rVV10 gives Zr₃TiSe₈ [R-3m] a softest optical mode frequency at q = 0 (negative if unstable) of -67.55 cm^-1.
PBEsol predicts that Ba₂Cu₂BiS₅ [C2/m] has a softest optical mode frequency at q = 0 (negative if unstable) of 50.85 cm^-1.
PET-OMAD-S (machine-learned potential) gives SrScSn [P4/nmm] a softest optical mode frequency at q = 0 (negative if unstable) of 76.28 cm^-1.
MACE-MPA-0 (machine-learned potential) gives IrPtNi2Al4 [I4mm] a softest optical mode frequency at q = 0 (negative if unstable) of 84.30 cm^-1.
PBEsol gives ZrInTe [I4/mmm] a softest optical mode frequency at q = 0 (negative if unstable) of 82.68 cm^-1.
PBEsol gives TiNiGe₂ [P4/nmm] a softest optical mode frequency at q = 0 (negative if unstable) of 95.54 cm^-1.
PET-OMat-S (machine-learned potential) predicts that Ti₅GaSb₂ [I4/mcm] has a softest optical mode frequency at q = 0 (negative if unstable) of 78.88 cm^-1.
PBEsol predicts that Au₆Cu₅In [P2/m] has a softest optical mode frequency at q = 0 (negative if unstable) of 34.93 cm^-1.
rVV10 predicts that ReSTe [P-1] has a softest optical mode frequency at q = 0 (negative if unstable) of 99.02 cm^-1.
PET-OMAD-S (machine-learned potential) predicts that Nb5W4Mo [P4/mmm] has a softest optical mode frequency at q = 0 (negative if unstable) of 42.52 cm^-1.
PET-OMAD-S (machine-learned potential) gives BaYAg2 [P4/mmm] a softest optical mode frequency at q = 0 (negative if unstable) of 50.47 cm^-1.
MACE-MPA-0 (machine-learned potential) gives YAlCO [R-3m] a softest optical mode frequency at q = 0 (negative if unstable) of 97.31 cm^-1.
EAM (force field) gives Ta₅W₂ [R-3m] a softest optical mode frequency at q = 0 (negative if unstable) of 98.18 cm^-1.
rVV10 gives Ga4SeS3 [C2/m] a softest optical mode frequency at q = 0 (negative if unstable) of 49.68 cm^-1.
PBEsol gives TiPtPdAu [I-4m2] a softest optical mode frequency at q = 0 (negative if unstable) of 128.7 cm^-1.
PET-MAD-S 1.6 (machine-learned potential) predicts that Sn₅As₄P [I4/mmm] has a softest optical mode frequency at q = 0 (negative if unstable) of -56.81 cm^-1.